Simulation summary

According to r2SCAN+rVV10, TeSO in P-1, No. 2 (spin-paired calculation) has an average volume per atom of 21 Å³/atom.
At the r2SCAN level, Sc7N in R-3m, No. 166 shows a ΔH_f of -0.5 eV atom⁻¹.
At the r2SCAN+rVV10 level, the Sn2TlSb (101) surface in Pmmn, No. 59 shows a surface energy per unit area of 0.6 J/m2.
According to r2SCAN, BeFe3Cr3Ge2 in P-62m, No. 189 has a ΔH_f of 0.1 eV atom⁻¹.
At the r2SCAN level, B-divanadium pentoxide in C2/c, No. 15 shows a shear modulus G of 65 GPa and an E of 167 GPa.
According to r2SCAN, the (11-20) surface of Li2PO3F in R-3 has an ionization energy of 7.7 eV.
At the r2SCAN+rVV10 level, BiGa5P4 in P3m1, No. 156 shows a density of 5.27 g/cm³, an energy relative to the most stable decomposition products of 63 meV/atom, an energy of cohesion of 3.54 eV atom⁻¹ and a density of states at the Fermi level of 0.11 per eV per atom.
According to r2SCAN+rVV10, Sn3O5 in P21/c has a density of 6.57 g/cm³, an energy relative to the most stable decomposition products of 10 meV/atom and an energy of cohesion of 4.90 eV atom⁻¹.